Simulation summary

When a Sc–Si defect pair (Sc(Hf)–Si(Hf)) in ordered Hf0.5Zr0.5O2 (Pc) (ferroelectric orthorhombic phase with alternating (001) planes of Hf and Zr, q = 0, S = 1/2, near-C1 symmetry) is calculated with PBEsol on HSE06 geometries (remark: a lower, rearranged state exists), the total hafnium spin population is 0.00 electrons, the total oxygen spin population is 1.02 electrons, the total scandium spin population is 0.00 electrons, the total silicon spin population is -0.01 electrons and the total zirconium spin population is -0.01 electrons. When Mg on Hf's site next to Si on Hf's site in HfO2 (Pca21) (charge -1, spin 1/2, about C1 symmetry) is calculated with DD-PBE0 on HSE06 geometries (remark: this charge is never the stable one; the electron may be partly the host's own), the total hafnium spin population is -0.01 electrons, the total magnesium spin population is 0.00 electrons, the total oxygen spin population is 1.02 electrons and the total silicon spin population is -0.01 electrons. When a Si–Y defect pair (Si(Hf)–Y(Hf)) in HfSiO4 (hafnium silicate) (I4_1/amd) (0 charge state, S = 1/2, symmetry close to Cs) is calculated with r2SCAN on HSE06 geometries (remark: a lower, rearranged state exists), the total hafnium spin population is 0.00 electrons, the total oxygen spin population is 1.02 electrons, the total silicon spin population is -0.01 electrons and the total yttrium spin population is -0.01 electrons.